DFT results

Formula & Symmetry & Functional & net spin moment [μB/atom] \\
\hline
Al2Mo3O12 & R-3 & DFT-r2SCAN & 0.0 \\
BaMg2P2 & P-3m1 & DFT-HSE06 & 0.0 \\
Ba$_2$NaO$_{12}$SrTa$_2$Ti$_2$ & R$\bar{3}$m & DFT-r2SCAN & 0.0 \\
W4Fe5B6 & P4/mbm & DFT-r2SCAN & 0.5 \\
Al$_3$Ga$_9$La$_3$O$_{48}$SbSc$_7$Y$_9$ & R3 & DFT-r2SCAN & 0.0 \\
LaO$_4$Pt$_2$ & I4$_1$/a & DFT-r2SCAN & 0.0 \\
FeO$_4$V & C2/m & r2SCAN+U & 0.0 \\
O$_4$PtTi & Pnma & DFT-r2SCAN & 0.0 \\
SiO2 & C2/m & r2SCAN+rVV10 & 0.0 \\
AgCs & Fm$\bar{3}$m & r2SCAN+rVV10 & 0.0 \\
khatyrkite (Al$_2$Cu) & - & r2SCAN+rVV10 & 0.0 \\
BiSbZn & P4$_1$2$_1$2 & r2SCAN+rVV10 & 0.0 \\
CaMgO$_4$Sn & P2$_1$/c & DFT-r2SCAN & 0.0 \\
V$_6$W$_3$Zn & P4/mmm & DFT-r2SCAN & 0.0 \\
MnO$_5$Ti$_2$ & Cmcm & r2SCAN+U & 0.0 \\
Be6RuO8 & P-42m & DFT-r2SCAN & 0.0 \\